Computed values

Task: estimate the HSE06 result for $\mathrm{W_{In}}$–$\mathrm{F_{i}}$ in GaInO$_4$Zn in P2/m (with its cations ordered, in its lowest form at each charge) (remark: not checked against measurements).
Answer: change in formation energy at a hydrostatic volume change of -1.5% (charge +2, Fermi level at the valence band top) 194 meV, change in formation energy at a hydrostatic volume change of +1.5% (charge +2, Fermi level at the valence band top) -204 meV, change in formation energy at -2% biaxial strain in the (001) plane (charge +2, Fermi level at the valence band top) -197 meV, change in formation energy at +2% biaxial strain in the (001) plane (charge +2, Fermi level at the valence band top) 180 meV, change in formation energy at -1% strain under uniaxial stress along [100] (charge +2, Fermi level at the valence band top) -62 meV and change in formation energy at +1% strain under uniaxial stress along [100] (charge +2, Fermi level at the valence band top) 49 meV

Q: What does PBEsol give for the point defect $\mathrm{Nb_{Al}}$ in θ-Al$_2$Cu in I4/mcm (remark: not checked against measurements)?
A: The change in formation energy at a hydrostatic volume change of -1.5% is 3 meV, the change in formation energy at a hydrostatic volume change of +1.5% is 0 meV, the change in formation energy at -2% biaxial strain in the (001) plane is -42 meV, the change in formation energy at +2% biaxial strain in the (001) plane is -17 meV, the change in formation energy at -1% strain under uniaxial stress along [100] is -11 meV and the change in formation energy at +1% strain under uniaxial stress along [100] is -1 meV.

Task: estimate the HSE06 result for the point defect $\mathrm{Cr_{Ga}}$ in wurtzite GaN in P6$_3$mc (in its lowest form at each charge) (remark: not checked against measurements).
Answer: change in formation energy at a hydrostatic volume change of -1.5% (charge +1, Fermi level at the valence band top) -15 meV, change in formation energy at a hydrostatic volume change of +1.5% (charge +1, Fermi level at the valence band top) 14 meV, change in formation energy at -2% biaxial strain in the (001) plane (charge +1, Fermi level at the valence band top) 42 meV, change in formation energy at +2% biaxial strain in the (001) plane (charge +1, Fermi level at the valence band top) 84 meV, change in formation energy at -1% strain under uniaxial stress along [100] in the most favourable orientation (charge +1, Fermi level at the valence band top) 44 meV and change in formation energy at +1% strain under uniaxial stress along [100] in the most favourable orientation (charge +1, Fermi level at the valence band top) 28 meV

Q: What does HSE06 give for Hg on Al's site in α-Al2O3 in R-3c (in its lowest form at each charge) (remark: not checked against measurements)?
A: The change in formation energy at a hydrostatic volume change of -1.5% (charge -1, Fermi level at the valence band top) is 348 meV, the change in formation energy at a hydrostatic volume change of +1.5% (charge -1, Fermi level at the valence band top) is -340 meV, the change in formation energy at -2% biaxial strain in the (001) plane (charge -1, Fermi level at the valence band top) is 842 meV, the change in formation energy at +2% biaxial strain in the (001) plane (charge -1, Fermi level at the valence band top) is -1008 meV, the change in formation energy at -1% strain under uniaxial stress along [100] in the most favourable orientation (charge -1, Fermi level at the valence band top) is 142 meV and the change in formation energy at +1% strain under uniaxial stress along [100] in the most favourable orientation (charge -1, Fermi level at the valence band top) is -183 meV.

Q: What does PBEsol give for the point defect $\mathrm{Cr_{Al}}$ in fcc Al (remark: this method missed its lab check)?
A: The change in formation energy at a hydrostatic volume change of -1.5% is -69 meV, the change in formation energy at a hydrostatic volume change of +1.5% is 67 meV, the change in formation energy at +2% biaxial strain in the (111) plane is 100 meV, the change in formation energy at -1% strain under uniaxial stress along [100] is -11 meV and the change in formation energy at +1% strain under uniaxial stress along [100] is 16 meV.

Task: estimate the HSE06 result for $\mathrm{C_{O}}$–$\mathrm{Cl_{O}}$ in monoclinic Ga$_2$O$_3$ (in its lowest form at each charge) (remark: not checked against measurements).
Answer: change in formation energy at a hydrostatic volume change of -1.5% (charge -1, Fermi level at the valence band top) 347 meV, change in formation energy at a hydrostatic volume change of +1.5% (charge -1, Fermi level at the valence band top) -340 meV, change in formation energy at -2% biaxial strain in the (001) plane (charge -1, Fermi level at the valence band top) 631 meV, change in formation energy at +2% biaxial strain in the (001) plane (charge -1, Fermi level at the valence band top) -684 meV, change in formation energy at -1% strain under uniaxial stress along [100] (charge -1, Fermi level at the valence band top) 84 meV and change in formation energy at +1% strain under uniaxial stress along [100] (charge -1, Fermi level at the valence band top) -85 meV

Q: What does HSE06 give for $\mathrm{B_{C}}$–$\mathrm{B_{C}}$ in 4H-CSi (in its lowest form at each charge) (remark: not checked against measurements)?
A: The change in formation energy at a hydrostatic volume change of -1.5% (charge -1, Fermi level at the valence band top) is 211 meV, the change in formation energy at a hydrostatic volume change of +1.5% (charge -1, Fermi level at the valence band top) is -210 meV, the change in formation energy at -2% biaxial strain in the (001) plane (charge -1, Fermi level at the valence band top) is 312 meV, the change in formation energy at +2% biaxial strain in the (001) plane (charge -1, Fermi level at the valence band top) is -507 meV, the change in formation energy at -1% strain under uniaxial stress along [100] in the most favourable orientation (charge -1, Fermi level at the valence band top) is -72 meV and the change in formation energy at +1% strain under uniaxial stress along [100] in the most favourable orientation (charge -1, Fermi level at the valence band top) is -158 meV.

Q: What does PBEsol give for the point defect $\mathrm{Co_{Ag}}$ in 3C-Ag (remark: this method missed its lab check)?
A: The change in formation energy at a hydrostatic volume change of -1.5% is -63 meV, the change in formation energy at a hydrostatic volume change of +1.5% is 59 meV, the change in formation energy at -2% biaxial strain in the (111) plane is -90 meV, the change in formation energy at +2% biaxial strain in the (111) plane is 94 meV, the change in formation energy at -1% strain under uniaxial stress along [100] is -6 meV and the change in formation energy at +1% strain under uniaxial stress along [100] is 6 meV.